At the r2SCAN meta-GGA level, Sc6MgZnO2 (space group Fm-3m, no. 225) ((110)-plane biaxial strain: -0.8%) shows a DOS near E_F (about ±0.2 eV) of 0.474 states/eV per atom, a strain energy E_s of 1.556 meV atom⁻¹ and an average in-plane normal stress (+ tensile, − compressive) of -1.868 GPa.

At the DFT (PBEsol) level, BeCd3Te4 (space group I-42m, no. 121) (shear strain of +1.12% between the [100] and [001] directions) shows a calculated electronic band gap of 1.18 eV.

According to BEEF-vdW, In2AlN2As (space group P3m1, no. 156) has a calculated electronic band gap of 0.00 eV.

According to MACE-MPA-0 (machine-learned potential), HfZrAg (space group I4mm) has a formation energy of -0.11 eV/atom.

According to r2SCAN+D3(BJ), NbSn2S6 (space group C2/m, no. 12) has a mean atomic volume of 22.3 A^3/atom.

At the TM level, higher manganese silicide Mn4Si7 (remark: doubtful: the cell isn't fully relaxed) shows a harmonic average of the effective mass of holes over crystal directions of 1.963 m_e.

At the DFT (PBEsol) level, VAg8 (space group I4/mmm, no. 139) (spins antiparallel between neighbouring (101) planes) shows a net spin moment of 0.00 μB per atom.

According to DFT (PBEsol), Ga5Al3Sb6As2 (space group Cm, no. 8) has a mean atomic volume of 27.1 A^3/atom.

According to r2SCAN meta-GGA, manganese aluminum (space group Pm-3m, no. 221) ((110)-plane biaxial strain: +1%, cell clamped out of plane) has a DOS near E_F (about ±0.2 eV) of 0.507 states/eV per atom, an average band velocity magnitude at E_F of 5.608 10⁵ m/s, a spin polarisation near the Fermi level of -40.71 %, a highest spin moment of any atom of 3.379 μ_B, a strain energy E_s of 2.472 meV atom⁻¹ and an average in-plane normal stress (+ tensile, − compressive) of 2.535 GPa. When unstrained MnAl (τ, P4/mmm) is measured, the ordered moment is 1.94 μB (for Mn).

At the r2SCAN meta-GGA level, barium metaniobate (space group Pmma, no. 51) ((010)-plane biaxial strain: -0.8%) (remark: doubtful) shows a harmonic average of the effective mass of holes over crystal directions of 2.077 m_e.

According to DD-RSH-CAM, C12H4Cl4S4 (space group P2_1/c, no. 14) (at 4 GPa) has a calculated minimum direct energy gap of 4.147 eV.

According to DFT (PBEsol), SrCaS2O8 (space group R-3, no. 148) (uniaxial strain ε = +1.6% along [0001]) has a calculated minimum direct energy gap of 6.041 eV.